Compound, Case, Theory, Remark, gas-phase electronic contribution to the activation free energy at 25 °C [kJ/mol], Continuum solvation contribution to the Gibbs energy of activation at 25 °C [kJ/mol], Zero-point vibrational energy (ZPVE) contribution to the Gibbs energy of activation at 25 °C [kJ/mol], Thermal enthalpy term in the activation free energy at 25 °C [kJ/mol], Activation entropy term −TΔS‡ at 25 °C [kJ/mol]
aqueous cleavage of the Si-O bond of SiF2-O in the ring SiF2O(SiH2O)3 (a cluster model of SiO2) by water, "3 further explicit waters, in pure water, associative path", ωB97M-V/SMD//B3LYP-D4, this method missed its lab check, 52.2, -58.6, 0.8, -2.2, 53.1
the aqueous oxidation of the Si-H bond of Si-H on the dimer of a nine-atom cage cut from Si(100) and capped with H (a cluster model of silicon) by peracetic acid, "3 further explicit waters, etchant at 1 mol/L, one-step oxidation", ωB97M-V/SMD//B3LYP-D4, "this method missed its lab check; B3LYP-D4 and ωB97M-V disagree, so the saddle may be misplaced; probably too high, as this functional overestimates saddles with a long O-O bond", 100.9, -4.6, -7.0, 4.1, 46.8
"aqueous Si–O scission in a Si(OH)2F-OSiH3 cluster used to model SiO2 (H2O as the attacking species, H2PO4⁻ as the assisting anion)", "3 further explicit waters, etchant at 1 mol/L, associative path", ωB97M-V/SMD//B3LYP-D4, this method missed its lab check, 101.6, -59.6, 0.6, -3.6, 10.1
SiON wet-etch step in which HF cleaves the Si-O bond of the model cluster Si(NH2)3-OSiH3 in water, "3 further explicit waters, etchant at 1 mol/L, associative path", ωB97M-V/SMD//B3LYP-D4, "this method missed its lab check; probably overstates the barrier, as another protonated group would leave first", 84.4, -8.6, -1.9, -1.5, 2.4
aqueous-phase attack of H2O on the oxide of SiGe (modeled by the SiF3-OGe(OH)3 cluster) with rupture of the Si–O bond, "3 further explicit waters, in pure water, associative path", ωB97M-V/SMD//B3LYP-D4, this method missed its lab check, -23.0, -13.7, 10.8, -4.8, 57.3
"Si-O hydrolysis aided by F⁻ (aqueous, SiO2 modeled as the cluster Si(OSiH3)(OH)2-OSiH3)", "3 further explicit waters, etchant at 1 mol/L, associative path", ωB97M-V/SMD//B3LYP-D4, this method missed its lab check, -64.9, 51.0, 15.6, -7.3, 74.2
SiON wet-etch step in which HF cleaves the Si-O bond of the model cluster Si(NHSiH3)2(OH)-OSiH3 in water, "3 further explicit waters, etchant at 1 mol/L, associative path", ωB97M-V/SMD//B3LYP-D4, this method missed its lab check, 3.8, -15.9, 7.6, -3.2, 60.4
"reaction Si(SiH3)2(OH)-SiH3 + H2O (Si-Si cleavage, aqueous, Si cluster model)", "4 further explicit waters, in pure water, associative path", ωB97M-V/SMD//B3LYP-D4, this method missed its lab check, 150.2, -98.3, -2.0, -1.9, 54.1
aqueous cleavage of the Si-O bond of Si(OH)2-O in the ring Si(OH)2O(SiH2O)3 (a cluster model of SiO2) by F⁻, "3 further explicit waters, etchant at 1 mol/L, associative path", ωB97M-V/SMD//B3LYP-D4, this method missed its lab check, -116.3, 89.7, 17.5, -6.9, 73.9
"Si(OH)3-N(SiH3)2 + H2O reaction in aqueous solution (Si–N cleavage, silicon nitride cluster model)", "3 further explicit waters, in pure water, associative path", ωB97M-V/SMD//B3LYP-D4, this method missed its lab check; ωB97M-V's Si-N barriers are far below those from measured etch rates, 18.6, 21.2, 8.0, -7.0, 61.2
H2SO4-assisted hydrolysis of the Si–N bond in the silicon nitride cluster model Si(OH)3-NH2 in aqueous solution, "3 further explicit waters, etchant at 1 mol/L, its parts already together, associative path", ωB97M-V/SMD//B3LYP-D4, this method missed its lab check; ωB97M-V's Si-N barriers are far below those from measured etch rates, 93.3, -43.6, -14.4, 2.8, -7.0
cleavage of the In–As bond by HF in water for the In(OH)2(H2O)-AsH2 cluster model of InAs, "3 further explicit waters, etchant at 1 mol/L, a path on which the metal first binds the new group", ωB97M-V/SMD//B3LYP-D4, "this method missed its lab check; the metal has fewer neighbors than in many solids, so may react far more easily than its film; the metal may hold too few waters; ωB97M-V's barriers on metals are below measured ones", 150.2, -30.6, -19.9, 0.8, -2.8